When the neutral tin self-interstitial in PtNi2Sn4 (R-3m, No. 166) (pure-element reservoirs, 28-atom supercell) is calculated with DFT (PBEsol), the E_form is 2.23 eV.
When neutral oxygen at an interstitial site in IrAgCu2Al4 (P3m1, No. 156) (pure-element reservoirs, 32-atom supercell) is calculated with r2SCAN meta-GGA, the E_form is -2.48 eV.
We ran DFT (PBEsol) on a neutral Ag vacancy in AgCuAl6 (Fm-3m) (32-atom cell, from the pure elements) and found that its E_form is 0.45 eV.
We ran r2SCAN meta-GGA on a neutral platinum vacancy defect (next to 2 Mn and 10 Pt) in MnPt8 (I4/mmm, No. 139) (Mn-rich case, periodic cell with 27 atoms) and found that its E_form is 0.73 eV.
We ran SOGGA11 on neutral antisite palladium on the sulfur sublattice in palladium phosphide sulfide (P2_13, No. 198) (pure-element reservoirs, 24-atom supercell) (remark: doubtful: it includes the strain energy of another functional's geometry) and found that its E_form is 0.94 eV.
We ran DFT (PBEsol) on neutral antisite rhodium on the gold sublattice in YRhAu2 (P4/mmm, No. 123) (pure-element reservoirs, 32-atom supercell) and found that its E_form is -0.13 eV.
We ran r²SCAN+rVV10 on a neutral molybdenum vacancy defect (site 1 of 4) in Zr4Mo4CN7 (Pm, No. 6) (pure-element reservoirs, 32-atom supercell) and found that its E_form is 0.40 eV.
When a neutral Ti-on-Ta antisite in Ti2TaNbC4 (R-3m) (32-atom cell, from the pure elements) is calculated with DFT-LDA (remark: doubtful: it includes the strain energy of another functional's geometry), the E_form is -0.38 eV.
When neutral lithium at an interstitial site in Ca3CuRhO6 (C2/c, No. 15) (pure-element reservoirs, 44-atom supercell) is calculated with r2SCAN meta-GGA (remark: doubtful: it includes the strain energy of another functional's geometry), the E_form is -2.03 eV.
When neutral antisite silicon on the tellurium sublattice in Mg2SiTe4 (I-42m, No. 121) (pure-element reservoirs, 56-atom supercell) is calculated with HSE06 hybrid DFT (remark: doubtful: it includes the strain energy of another functional's geometry), the E_form is 2.68 eV.
We ran r2SCAN meta-GGA on a neutral fluorine vacancy defect (site 2 of 2) in CsH4MnO2F4 (C2/c, No. 15) (pure-element reservoirs, 24-atom supercell) (remark: doubtful: it includes the strain energy of another functional's geometry) and found that its E_form is 3.67 eV.
When neutral antisite tellurium on the selenium sublattice in Fr3TeSe (P-6, No. 174) (pure-element reservoirs, 30-atom supercell) is calculated with HSE06 hybrid DFT (remark: doubtful: it includes the strain energy of another functional's geometry), the E_form is 0.30 eV.
When neutral antisite tellurium on the titanium sublattice (next to 6 Se) in ZrTiSe3Te (Pm, No. 6) (pure-element reservoirs, 24-atom supercell) is calculated with rVV10, the E_form is 3.61 eV.
We ran PET-OMat-S (machine-learned potential) on a neutral rhodium vacancy defect in Ti2RhSi2 (P4/mbm, No. 127) (pure-element reservoirs, 30-atom supercell) and found that its E_form is 3.36 eV.
When a neutral phosphorus vacancy defect (site 2 of 4) in GaAl5P6 (R3, No. 146) (pure-element reservoirs, 48-atom supercell) is calculated with r2SCAN meta-GGA, the E_form is 4.76 eV.
We ran DFT-LDA on a neutral Ge vacancy (site 6 of 6) in SnGe6STe6 (Cm) (42-atom cell, from the pure elements) (remark: doubtful: it includes the strain energy of another functional's geometry) and found that its E_form is 0.61 eV.
We ran DFT (PBEsol) on a neutral Pd vacancy (site 2 of 5) in MgPd14In (P4/mmm) (32-atom cell, from the pure elements) and found that its E_form is 1.40 eV.
We ran rVV10 on a neutral titanium vacancy defect (site 2 of 2) in TiSnS2Se2 (P3m1, No. 156) (pure-element reservoirs, 48-atom supercell) (remark: doubtful: the cell, or its vacuum, may be too small for this result) and found that its E_form is 5.15 eV.
When a neutral As-on-Al antisite (site 8 of 8) in Al8PAs5Sb2 (Cm) (48-atom cell, from the pure elements) is calculated with HSE06 hybrid DFT, the E_form is 1.89 eV.
We ran DFT (PBEsol) on a neutral In vacancy (site 4 of 5) in In5PAsSb3 (Imm2) (30-atom cell, from the pure elements) and found that its E_form is 2.61 eV.
We ran r²SCAN+rVV10 on a neutral Sr vacancy (site 2 of 2) in Sr4FeSbO8 (Cmmm) (28-atom cell, from the pure elements) (remark: not the ground state) and found that its E_form is 6.99 eV.
We ran PET-OMat-S (machine-learned potential) on a neutral barium vacancy defect in Ba2Au (I4/mmm, No. 139) (Ba-rich case, periodic cell with 27 atoms) and found that its E_form is 0.68 eV.
We ran r2SCAN meta-GGA on a neutral Cd vacancy in Ca5Cu2Cd (I4/mcm) (32-atom cell, from the pure elements) and found that its E_form is 1.39 eV.
We ran N12 on a neutral tellurium vacancy defect (next to 2 Hg and 2 Zn) in Mg2HgZn2Te5 (Imm2, No. 44) (pure-element reservoirs, 30-atom supercell) (remark: doubtful: it includes the strain energy of another functional's geometry) and found that its E_form is 1.51 eV.
When neutral antisite vanadium on the silicon sublattice in V6AuSi (Pm-3, No. 200) (pure-element reservoirs, 32-atom supercell) is calculated with r2SCAN meta-GGA, the E_form is 1.50 eV.
When a neutral Zn vacancy in a sheet of PbZnTe2 (36-atom cell, from the pure elements) is calculated with DFT (PBEsol), the E_form is 1.45 eV.
When a neutral palladium vacancy defect (site 4 of 5) in TiPd14Sn (P4/mmm, No. 123) (pure-element reservoirs, 32-atom supercell) is calculated with DFT (PBEsol), the E_form is 1.23 eV.
We ran r²SCAN+D4 on the neutral arsenic self-interstitial in In2Al2AsSb3 (P1, No. 1) (pure-element reservoirs, 32-atom supercell) (remark: doubtful: it includes the strain energy of another functional's geometry) and found that its E_form is 1.81 eV.
When the neutral selenium self-interstitial in Mg2Pb5S4Se3 (R3m, No. 160) (pure-element reservoirs, 42-atom supercell) is calculated with r2SCAN meta-GGA, the E_form is 1.55 eV.
We ran r²SCAN+D4 on a neutral Cd interstitial in Li2Cd2PSb (R3m) (24-atom cell, from the pure elements) (remark: doubtful: it includes the strain energy of another functional's geometry) and found that its E_form is 2.12 eV.
When a neutral oxygen vacancy defect (2-fold site) in SrBi2Al2O7 (R32, No. 155) (pure-element reservoirs, 48-atom supercell) is calculated with SOGGA (remark: doubtful: it includes the strain energy of another functional's geometry), the E_form is 5.56 eV.
We ran rMS-RPBEl on neutral antisite zinc on the palladium sublattice in Mg3PtPd2Zn3 (P-62m, No. 189) (pure-element reservoirs, 27-atom supercell) (remark: doubtful: it includes the strain energy of another functional's geometry) and found that its E_form is 1.19 eV.